[PBE0-D3(BJ)/SMD//B3LYP-D4 with no outer waters and a literature proton hydration energy] deprotonation of [NbO(H2PO4)(OH)2(H2O)2] in water to give [NbO(HPO4)(OH)2(H2O)]⁻, H2O and H⁺, ligand, in any protonation state: phosphate (remark: the same calculation in ωB97M-V/SMD missed its lab check; the method's mean absolute error on like measurements is 4.1 log units): pKa value at 25 °C = 0.9
[HSE06 on r2SCAN+rVV10 geometries] free-standing (111) slab of polar orthorhombic (Pca21) Hf0.5Zr0.5O2 with 2 cation layers, adsorbate-free, polar along c, Hf and Zr ordered in alternate layers (remark: not checked against measurements; includes the effect of the field from its faces' net charge): slab energy in excess of the bulk crystal divided by the total area of both surfaces = 1.186 J m⁻², total energy relative to the bulk m-phase (P21/c) = 906.2 meV per cation